First-principles data

* ordered H₂Mg₀.₅Cd₀.₅O₂ (C2/m): SevenNet-l3i5+D3(BJ) (machine-learned potential) V/N 9.0 Å³/atom
* CaIn2BiP (P63mc): PBE+D4 V/N 29.5 Å³/atom
* Ru2CoNiSi8 (P2/m), at 1.5 GPa: PET-OMat-S (machine-learned potential) V/N 14.0 Å³/atom
* ordered HgSe₀.₂Te₀.₈ (R3m): PBEsol V/N 33.5 Å³/atom
* Pb₂TiSnO₆ (Pmm2), +0.5% [100] uniaxial strain: PBE V/N 13.8 Å³/atom
* ordered Sc₀.₂₅Ga₀.₂₅Al₀.₅N (P3m1): PET-OMat-S (machine-learned potential) V/N 11.9 Å³/atom
* W₂MoO₉ (P4/mmm), at 8 gigapascals: PBEsol V/N 13.3 Å³/atom
* ordered Mg₀.₅Hg₀.₅O (P3m1): PET-OMat-S (machine-learned potential) V/N 15.0 Å³/atom